{"formula": "SiO2(101) (α-cristobalite, single SiOH: 4.9 nm⁻²)", "case": "C atom (bonded to 3 C and Mg; one of 2 alike) of intact adsorbed Mg(EtCp)2, surface concentration Γ = 0.61 nm⁻²", "xc": "r²SCAN ΔSCF on r²SCAN+rVV10 geometries", "remark": "its lab check passed, but had no case like this", "E_B(C 1s) (adsorbate-free surface E_vac = 0, calibrated to one experimental line) [eV]": 288.84}